Crystal  System  Theory  Remark  Result
EtSH adsorbed on α-cristobalite SiO2(101) with 2.4 OSiMe3 and 2.4 OH per nm²  coverage 0.61 per nm², intact  r²SCAN+rVV10  one of several forms of this termination  surface distortion energy 0.13 eV; E(adsorbate in adsorbed geometry) − E(relaxed free adsorbate) 0.00 eV; ΔE_int of the deformed adsorbate and slab -0.66 eV; nonlocal vdW term of the adsorption energy -0.31 eV
AlEt3 adsorbed on bare amorphous InGaZnO4  coverage 0.86 per nm², intact  r²SCAN+rVV10  one small patch, and a learned potential made the glass; at best metastable, as a reacted form is lower in r2SCAN+rVV10  surface distortion energy 0.99 eV; E(adsorbate in adsorbed geometry) − E(relaxed free adsorbate) 1.51 eV; ΔE_int of the deformed adsorbate and slab -5.27 eV; nonlocal vdW term of the adsorption energy -0.70 eV
NF3 on θ = 0.25 ML O (hcp hollows, 2×2) on Ru(0001)  coverage 0.99 per nm², intact  r²SCAN+rVV10  at best metastable, as a reacted form is lower in r2SCAN+rVV10  surface distortion energy 0.07 eV; E(adsorbate in adsorbed geometry) − E(relaxed free adsorbate) 0.00 eV; ΔE_int of the deformed adsorbate and slab -0.78 eV; nonlocal vdW term of the adsorption energy -0.31 eV; adsorption ΔZPE 0.02 eV; highest harmonic ν̃ of the adsorbate 844 cm^-1
HF adsorbed on Si(111), with one F on each top Si atom  coverage 0.87 per nm², intact  r²SCAN+rVV10  an idealized termination  surface distortion energy 0.14 eV; E(adsorbate in adsorbed geometry) − E(relaxed free adsorbate) 0.00 eV; ΔE_int of the deformed adsorbate and slab -0.31 eV; nonlocal vdW term of the adsorption energy -0.09 eV; adsorption ΔZPE 0.06 eV; highest harmonic ν̃ of the adsorbate 3892 cm^-1
SiMe4 adsorbed on amorphous Al2O3 with 7.2 OH per nm²  coverage 0.90 per nm², intact  r²SCAN+rVV10  one small patch, and a learned potential made the glass; the surface is metastable, as it has a lower form  surface distortion energy 0.02 eV; E(adsorbate in adsorbed geometry) − E(relaxed free adsorbate) 0.03 eV; ΔE_int of the deformed adsorbate and slab -0.61 eV; nonlocal vdW term of the adsorption energy -0.35 eV
F2 adsorbed on hydroxylated monoclinic HfO2(-111), with 2.3 terminal OH and 2.3 bridging OH per nm²  coverage 0.76 per nm², intact  r²SCAN+rVV10  at best metastable, as a reacted form is lower in r2SCAN+rVV10  surface distortion energy 0.03 eV; E(adsorbate in adsorbed geometry) − E(relaxed free adsorbate) 0.07 eV; ΔE_int of the deformed adsorbate and slab -0.35 eV; nonlocal vdW term of the adsorption energy -0.11 eV; adsorption ΔZPE 0.01 eV; highest harmonic ν̃ of the adsorbate 732 cm^-1
TaCl5 adsorbed on the Mo(110)(2×1)-O surface with O in threefold hollows at 1/2 ML  coverage 0.89 per nm², intact  r²SCAN+rVV10  at best metastable, as a reacted form is lower in r2SCAN+rVV10  surface distortion energy 0.67 eV; E(adsorbate in adsorbed geometry) − E(relaxed free adsorbate) 2.09 eV; ΔE_int of the deformed adsorbate and slab -4.89 eV; nonlocal vdW term of the adsorption energy -0.77 eV; adsorption ΔZPE 0.02 eV; highest harmonic ν̃ of the adsorbate 400 cm^-1
MoF6 adsorbed on TiN(111) whose next N layer is made up entirely of O, with one H per three O, attached to O  coverage 1.08 per nm², intact  r²SCAN+rVV10  an idealized termination; a bond of the surface opens  surface distortion energy 4.00 eV; E(adsorbate in adsorbed geometry) − E(relaxed free adsorbate) 2.42 eV; ΔE_int of the deformed adsorbate and slab -8.54 eV; nonlocal vdW term of the adsorption energy -0.19 eV
SiH(NMe2)3 adsorbed on bare Cu2O(111)  coverage 0.81 per nm², intact  r²SCAN+rVV10  at best metastable, as a reacted form is lower in r2SCAN+rVV10  surface distortion energy 0.63 eV; E(adsorbate in adsorbed geometry) − E(relaxed free adsorbate) 0.63 eV; ΔE_int of the deformed adsorbate and slab -2.98 eV; nonlocal vdW term of the adsorption energy -0.69 eV
HfCp2Me2 adsorbed on Co(0001), with a full layer of H in fcc hollows  coverage 1.19 per nm², intact  r²SCAN+rVV10  -  surface distortion energy 0.00 eV; E(adsorbate in adsorbed geometry) − E(relaxed free adsorbate) 0.00 eV; ΔE_int of the deformed adsorbate and slab -0.66 eV; nonlocal vdW term of the adsorption energy -0.59 eV
atomic Cl adsorbed on fluorinated bixbyite In2O3(111), with 3.4 bridging F per nm²  coverage 0.56 per nm²  r²SCAN+rVV10  the gap nearly closes, so it's sensitive to the cell and method  surface distortion energy 1.31 eV; ΔE_int of the deformed adsorbate and slab -2.74 eV; nonlocal vdW term of the adsorption energy -0.17 eV; adsorption ΔZPE 0.03 eV; highest harmonic ν̃ of the adsorbate 202 cm^-1
ZrCp(NMe2)3 adsorbed on Si0.5Ge0.5(100)-(2×1), with one H on each dimer atom  coverage 0.82 per nm², intact  r²SCAN+rVV10  one random arrangement of the alloy  surface distortion energy 0.01 eV; E(adsorbate in adsorbed geometry) − E(relaxed free adsorbate) 0.02 eV; ΔE_int of the deformed adsorbate and slab -0.70 eV; nonlocal vdW term of the adsorption energy -0.55 eV
benzotriazole adsorbed on bare anatase TiO2(101)  coverage 0.86 per nm², intact  r²SCAN+rVV10  -  surface distortion energy 0.27 eV; E(adsorbate in adsorbed geometry) − E(relaxed free adsorbate) 0.06 eV; ΔE_int of the deformed adsorbate and slab -1.73 eV; nonlocal vdW term of the adsorption energy -0.32 eV
SiMe3(OMe) adsorbed on β-Si3N4(0001) with 6.0 NH2 and 6.0 NH per nm²  coverage 0.67 per nm², intact  r²SCAN+rVV10  -  surface distortion energy 0.02 eV; E(adsorbate in adsorbed geometry) − E(relaxed free adsorbate) 0.02 eV; ΔE_int of the deformed adsorbate and slab -0.53 eV; nonlocal vdW term of the adsorption energy -0.30 eV
Zr(NMe2)4 adsorbed on Ir(111), with a quarter layer of O in fcc hollows (2×2)  coverage 0.98 per nm², intact  r²SCAN+rVV10  -  surface distortion energy 0.75 eV; E(adsorbate in adsorbed geometry) − E(relaxed free adsorbate) 3.05 eV; ΔE_int of the deformed adsorbate and slab -7.67 eV; nonlocal vdW term of the adsorption energy -1.53 eV
NF3 adsorbed on the clean, buckled-dimer Ge(100)-p(2×2) surface  coverage 0.78 per nm², intact  r²SCAN+rVV10  at best metastable, as a reacted form is lower in r2SCAN+rVV10  surface distortion energy 0.01 eV; E(adsorbate in adsorbed geometry) − E(relaxed free adsorbate) 0.01 eV; ΔE_int of the deformed adsorbate and slab -0.28 eV; nonlocal vdW term of the adsorption energy -0.16 eV; adsorption ΔZPE 0.02 eV; highest harmonic ν̃ of the adsorbate 1020 cm^-1
Si(OEt)4 adsorbed on bare rutile SnO2(110)  coverage 0.78 per nm², intact  r²SCAN+rVV10  at best metastable, as a reacted form is lower in r2SCAN+rVV10  surface distortion energy 0.39 eV; E(adsorbate in adsorbed geometry) − E(relaxed free adsorbate) 0.57 eV; ΔE_int of the deformed adsorbate and slab -3.71 eV; nonlocal vdW term of the adsorption energy -0.88 eV
atomic F adsorbed on bare Ni(111)  coverage 1.20 per nm²  r²SCAN+rVV10  -  surface distortion energy 0.10 eV; ΔE_int of the deformed adsorbate and slab -4.40 eV; nonlocal vdW term of the adsorption energy -0.09 eV; adsorption ΔZPE 0.05 eV; highest harmonic ν̃ of the adsorbate 403 cm^-1